DFT results

ScHf2N3 (space group Immm) by hybrid DFT (HSE06) (remark: doubtful: it includes the strain energy of another functional's geometry) => formation energy -1.93 eV/atom
LaInSe2 (lanthanum indium selenide) (space group Amm2, No. 38) by mBEEF => formation energy -1.45 eV/atom
KCl2 (space group C2/m) by hybrid DFT (HSE06) => formation energy -1.40 eV/atom
Sn7Si (space group I-42m) by DFT (LDA) => formation energy 0.14 eV/atom
BeGePAs (space group I212121) by PET-MAD-S 1.6 (machine-learned potential) => formation energy -0.28 eV/atom
ZnRh2NiC (zinc rhodium nickel carbide) (space group P4/mmm, No. 123) by SCAN+rVV10 => formation energy -0.10 eV/atom
Li2AuI (lithium gold iodide) (space group Fm-3m, No. 225) by SCAN+rVV10 => formation energy -0.71 eV/atom
P2Te5 (space group Fdd2) by BLYP (remark: doubtful: it includes the strain energy of another functional's geometry) => formation energy 0.22 eV/atom
ZnCdGa4O8 (zinc cadmium gallium oxide) (space group C2/m, No. 12) by PBEsol+D3(BJ) (remark: doubtful: it includes the strain energy of another functional's geometry) => formation energy -1.88 eV/atom
intermetallic Y2IrRh (space group Fm-3m, No. 225) by rMS-RPBEl => formation energy -0.77 eV/atom
Ba2CaSnSe4 (space group P2/m) by PET-MAD-S 1.6 (machine-learned potential) => formation energy -1.85 eV/atom
SrLuAgSe3 (strontium lutetium silver selenide) (space group Cmcm, No. 63) by r²SCAN+D3(BJ) => formation energy -1.71 eV/atom
Ga5PAs3Sb (space group Imm2, No. 44) by optPBE-vdW => formation energy -0.29 eV/atom
Mg3Pt2ZnGa3 (space group P-62m) by r²SCAN+SOC => formation energy -0.53 eV/atom
YHf2B6 (yttrium hafnium boride) (space group P6/mmm, No. 191) by r²SCAN-L => formation energy -0.86 eV/atom
TiNiP (titanium nickel phosphide) (space group P-6m2, No. 187) by DFT (r2SCAN) => formation energy -1.01 eV/atom
Ba3La (space group P-6m2) by vdW-DF3-opt1 => formation energy 0.10 eV/atom
CsNaSn2Sb2 (cesium sodium tin antimonide) (space group P-3m1, No. 164) by hybrid DFT (HSE06) => formation energy -0.23 eV/atom
V2WGe2Si4 (space group C222, No. 21) by hybrid DFT (HSE06) (remark: doubtful: it includes the strain energy of another functional's geometry) => formation energy -0.31 eV/atom
intermetallic Hf2MoAl3 (space group R-3m, No. 166) by DFT (r2SCAN) => formation energy -0.46 eV/atom
intermetallic CaYCuZn (space group F-43m, No. 216) by WC => formation energy -0.16 eV/atom
intermetallic Pt10InSn (space group C2/m, No. 12) by hybrid DFT (HSE06) => formation energy -0.33 eV/atom
Sr3Lu4O9 (space group R3) by DFT (PBEsol) => formation energy -3.31 eV/atom
intermetallic Pd2PtIn3 (space group P-3m1, No. 164) by LAK => formation energy -0.53 eV/atom
SrPdCu4 (space group P-6m2) by hybrid DFT (HSE06) => formation energy -0.24 eV/atom
PbTi2O5 (lead titanium oxide) (space group C2, No. 5) by DFT (LDA) (remark: doubtful: it includes the strain energy of another functional's geometry) => formation energy -2.95 eV/atom
Sr2IrH5 (strontium iridium hydride) (space group I4mm, No. 107) by DFT (LDA) => formation energy -0.85 eV/atom
Mg2Si2As3P (space group C2, No. 5) by SCAN+rVV10 (remark: doubtful: it includes the strain energy of another functional's geometry) => formation energy -0.41 eV/atom
Ni6Ge2Si (space group P-62m) by hybrid DFT (HSE06) (remark: doubtful: it includes the strain energy of another functional's geometry) => formation energy -0.43 eV/atom
HfTi2S3 (hafnium titanium sulfide) (space group P-62c, No. 190) by SCAN (remark: doubtful: it includes the strain energy of another functional's geometry) => formation energy -1.66 eV/atom
CsLiSnBr6 (cesium lithium tin bromide) (space group P312, No. 149) by hybrid DFT (HSE06) => formation energy -1.28 eV/atom
LaPd2Si (lanthanum palladium silicide) (space group R-3m, No. 166) by MS2 => formation energy -0.76 eV/atom